DFT results

VO₂(R), (1 0 0) surface, 6.8 Å thick
functional: r2SCAN
work function: 5.96 eV
experimental value: VO2 (P21/c): work function 4.81 eV

δ′-LiAl3 (space group Pm-3m), (311) surface, 12.1 Å film
functional: PBE+D3(BJ)
work function: 3.98 eV

MgNSe₃ (space group R3̄, rhombohedral), nanosheet, layer count 2
functional: PBE+D3(BJ)
work function: 5.30 eV

NbMo (0 1 0) (space group Cmmm, orthorhombic), 11.4 Å thick
functional: PBEsol
work function: 4.59 eV